Computed values

Calculations on CH2OH adsorbed on Ru(0001) precovered with 1.3 (EtCp) per nm² (1.59 nm² cell) with r²SCAN+rVV10//rev-vdW-DF2 (remark: the same calculation in rev-vdW-DF2 missed its lab check on clean surfaces; the clean surface's cell may differ in width) yield a change in adsorption energy from the clean surface (positive if weaker) of 0.06 eV. Calculations on HCO adsorbed on Rh(111) precovered with 6.0 Cl per nm² (1.01 nm² cell) with optB88-vdW//rev-vdW-DF2 (remark: the same calculation in rev-vdW-DF2 missed its lab check on clean surfaces; an adsorbed state may be short-lived) yield a change in adsorption energy from the clean surface (positive if weaker) of 0.26 eV.